CuSrZn$_2$ in Cmcm | DFT-r2SCAN | elastic shear modulus: 25 GPa | Young's modulus E: 64 GPa
Al$_3$Cu$_{13}$ in Amm2 | DFT-r2SCAN | elastic shear modulus: 47 GPa | Young's modulus E: 127 GPa
Be$_2$PoTe in I$\bar{4}$2d | r2SCAN+rVV10 | elastic shear modulus: 39 GPa | Young's modulus E: 95 GPa
Ir$_2$Pa$_2$Sn in P4/mbm | DFT-r2SCAN | elastic shear modulus: 53 GPa | Young's modulus E: 144 GPa